Calculated properties

formula	space group	theory	states at the Fermi level [per eV per atom]
Al2Ca4N	I41/amd	r2SCAN	0.27